Computed values

## the reaction RhCl(PF3)2* → Rh(PF3)2* + Cl* on Rh(111) precovered with 5.7 NH per nm², 1.57 nm² cell
RPBE//rev-vdW-DF2 results
activation energy (E<sub>a</sub>) relative to the adsorbed reactant state: 0.39 eV
transition-state level on the energy profile, with the gas-phase reactant as zero: -0.83 eV
difference in gas-referenced transition-state energy between the covered and clean surfaces (covered − clean): 0.78 eV

## adsorbed layer of CH<sub>3</sub> on Si-terminated NbSi<sub>2</sub>(10-12), surface cell area 1.53 nm²
optB88-vdW//rev-vdW-DF2 results
remark: not checked against measurements; the surface itself rearranges; at best metastable in rev-vdW-DF2; may be far too high, as forms that rebuild the surface were set aside
average E<sub>ads</sub> at 11.1 adsorbates/nm², negative for exothermic adsorption: -1.79 eV
average E<sub>ads</sub> at 11.7 adsorbates/nm², negative for exothermic adsorption: -1.66 eV

## gaseous SnMe3(SMe), name: (methanethiolato)trimethyltin
ωB97M-V//ωB97X-D3(BJ) results
remark: the ion is at best metastable
weight of the relaxed anion's excess-electron orbital outside the span of the occupied free-atom shells: 5 %
√⟨r²⟩ of the excess-electron orbital at the anion's equilibrium structure: 2.4 Å

## fluorinated monoclinic HfO<sub>2</sub>(-111) at a coverage of 18.3 F nm⁻², one impact of a neutral 15 eV Ar atom, incident along the normal, aimed at a point 0.1 Å from the highest Hf atom, on a line that passes 0.54 Å from F 1.8 Å above the top and 0.10 Å from Hf at the top, slab at 0 K, depths below the host's highest atom, negative above it
r²SCAN molecular dynamics results
remark: the total energy wasn't well conserved; one trajectory, not a mean
lattice kinetic energy of the slab at time 245.9 fs: 4.22 eV
lattice kinetic energy of the slab at time 287.9 fs: 4.61 eV

## shorted parallel-plate capacitor made of (0001)-oriented WZ Al<sub>0.67</sub>Sc<sub>0.33</sub>N and (001)-oriented, iridium-terminated IrAl electrodes, 8 cation planes thick, ordered alloy with zigzag chains of the rarer cation, CsCl-type IrAl strained to fit the film, abrupt single-domain model, planes counted from the interface that the polarization points away from
r²SCAN+rVV10 results
remark: not checked against measurements; the electrode is strained by up to 5.7%
out-of-plane polar cation–anion displacement in cation layer 7: 0.48 Å
out-of-plane polar cation–anion displacement in cation layer 8: 0.52 Å

## one O-for-Si substitution 4.5 Å deep in CoSi<sub>2</sub>(111) with Si termination, relaxed O position: off-site
BEEF-vdW on rescaled rev-vdW-DF2 geometries results
remark: the same calculation in rev-vdW-DF2 missed its lab check on pure metals; the thin clean slab is slightly more stable with its upper planes slid; in this small cell a structure with slid planes lies lower; reference state: in this small cell a structure with slid planes lies lower
segregation energy relative to the equivalent site 6.1 Å below the surface (negative if this site is favored): -0.02 eV

## ZnGaInO<sub>4</sub> in P2/m, no. 10, interstitial F, Ga and Zn ordered in rows, charge -1, atom: O with 2 Ga at 1.83 to 2.02 Å and 2 Zn at 2.07 to 2.08 Å, 2.4 Å from the defect
r²SCAN results
ground-state Bader charge of O: -1.31 e
O Bader charge variation ΔQ with respect to the perfect lattice: -0.01 e

## gaseous TiCl3(OH)⁻, doublet, anion of: trichloro(hydroxo)titanium
ωB97X-D3(BJ) results
largest angle subtended at Ti by Cl and O: 118 deg